DFT results

We ran HSE06 on orthorhombic In2Cr2F7 (Cmmm) and found that its computed energy band gap is 0.00 eV. We ran r2SCAN on monoclinic RbTa(PO4)2 (C2/m) and found that its 2p-projected electron count per O site in the occupied bands is 5.0 and its centre of gravity of the occupied O 2p states with respect to the top of the valence band is -2.83 eV. When orthorhombic BaIn2Ga4 (Immm) is calculated with r2SCAN, the ε″ (interband, 0.5 eV) is 24, the ε″ (interband, 0.75 eV) is 23, the ε″ (interband, 1 eV) is 35, the ε″ (interband, 1.25 eV) is 40, the ε″ (interband, 1.5 eV) is 35 and the ε″ (interband, 2 eV) is 33. We ran r2SCAN on Cu4GaAl (C2/m) and found that its cell volume per atom is 12.4 Å^3/atom.